DFT results

Compound  Case  Method  Remark  Stable charge state for E_F at the 4H-SiC conduction band minimum [e]
an O vacancy with added F near the interface of nitrided SiO2 on the polar faces of 4H-SiC  0.6 Å into the amorphous SiO2 from interface 2, the C face, (000-1), of 4H-SiC against nitrided SiO2  r2SCAN  one site in one model; shallow levels aren't counted; its depth differs with its charge  -1